DFT results

We ran r2SCAN on half-Heusler AsCoHf and found that its incompressibility is 171 GPa.
When MoNb$_2$ in No. 139 is calculated with r2SCAN, the incompressibility is 203 GPa.
When C$_{10}$H$_{12}$N$_2$NiO$_6$S$_2$ in No. 2 is calculated with r2SCAN+rVV10, the incompressibility is 29 GPa.
When B$_6$Fe$_2$La$_5$ in No. 166 is calculated with r2SCAN, the incompressibility is 58 GPa.
We ran r2SCAN on Ge$_4$La$_3$Rh$_2$ in No. 12 and found that its incompressibility is 90 GPa.
When Ag$_2$Au$_4$La$_3$ in No. 12 is calculated with r2SCAN, the incompressibility is 74 GPa.
We ran r2SCAN on AuLaMgZn$_2$ in No. 44 and found that its incompressibility is 70 GPa.
When CrPd$_2$Pt$_5$ in No. 139 is calculated with r2SCAN, the incompressibility is 230 GPa.
We ran r2SCAN on BaGaHSn in No. 156 and found that its incompressibility is 42 GPa.
When Ag$_8$CaTe$_6$ in No. 148 is calculated with r2SCAN+rVV10, the incompressibility is 30 GPa.
We ran r2SCAN+rVV10 on C4H6AgN3O3S in #2 and found that its incompressibility is 20 GPa.
When Pt$_3$Sr$_4$Zn in No. 25 is calculated with r2SCAN, the incompressibility is 46 GPa.
We ran r2SCAN+rVV10 on Ba$_3$Ni$_2$Sr in No. 12 and found that its incompressibility is 13 GPa.
When AlO$_5$SrTa in No. 15 is calculated with r2SCAN, the incompressibility is 129 GPa.
When CSc$_3$Se in No. 63 is calculated with r2SCAN, the incompressibility is 97 GPa.
When Ca2NiSn2 in C2/m is calculated with r2SCAN, the incompressibility is 56 GPa.